Computed values

- BiSbN2F2 [C2/c, #15], nanosheet, 1 layer: B3LYP calculated smallest direct gap 3.368 eV